Compound  Symmetry  Case  Method  Remark  Result
B2 ruthenium monosilicide  -  Au_Si center, substitution level 1/16  r²SCAN  doubtful  energy of substitution 2.85 eV
VCo6Ge  P4/mmm  Si substituting for Ge, 1 in 4  r²SCAN  doubtful  near-Fermi-level density of states (DOS, window half-width ≈ 0.4 eV) 0.867 states/eV per atom; spin polarization P close to the Fermi level -55.09 %; net spin magnetization integrated over the cell 32.08 μ_B; highest spin magnetic moment among all atomic sites 1.747 μ_B